Crystal; Symmetry; Case; Method; Result
SnCd3Se4; I-42m; -; HSE06; "mass density 5.129 g/cm³; mean NN distance 2.700 Å; lattice parameter a 6.305 Å; c 12.57 Å; mean interatomic distance between cadmium and its 4 nearest neighbouring atoms 2.677 Å"
Sr2GaTe4; P2_1/m, No. 11; -; PET-OMAD-S (machine-learned potential); mean atomic volume 32.3 A^3/atom
MgCd4S2Te3; R3m; (11-20) surface, 8.8 Å film; PBEsol; ionisation energy 5.56 eV
La3Ni; Pnma; (100) surface, 10.5 Å film; PBEsol; workfunction 3.03 eV
(1 0 0) CaZn2AlSi surface; Imm2, No. 44; thickness t = 12.0 Å; optPBE-vdW; workfunction 4.07 eV
(1 0 0) InGa4P2As3 surface; I-4m2, No. 119; thickness t = 4.0 Å; HSE06; ionisation energy 5.67 eV
CeAgSi2; Cmcm; (001) surface, 4.1 Å film; BEEF-vdW; net magnetization 0.01 Bohr magnetons per atom
(10-10) Pt5Al surface; P-62m, No. 189; thickness t = 16.6 Å; rev-vdW-DF2; workfunction 5.54 eV